Cu$_{3}$BiS$_{2}$Te$_{2}$ (Cmm2, no. 35) was studied in r2SCAN meta-GGA, where its formation energy equals 0.02 eV per atom. Within N12, PtPdNi$_{2}$Si$_{2}$ (P3m1, no. 156) (remark: doubtful: it relaxed to a cell whose proportions differ from the given one's by over 8%) is found to have a formation energy of -0.62 eV per atom.